* Sn6Cu3Y2 (I4mm): r2SCAN ΔE_f -0.3 eV atom⁻¹
* SnCo4Ti3 (P4/mmm): r2SCAN calculated SOC-corrected band gap 0.00 eV
* Y2PbBr2 (R-3m): r2SCAN+rVV10 average net Bader charge per Pb atom -2.00 e, average net Bader charge per Y atom 1.79 e, average net Bader charge per Br atom -0.79 e
* UMgBa2S6 (P21/c): r2SCAN+rVV10 effective mass of holes at 7° to the ab-plane normal 1.7 m_0, valence-band hole effective mass at an angle of 7° to a 2.7 m_0, hole effective mass along the b axis 2.9 m_0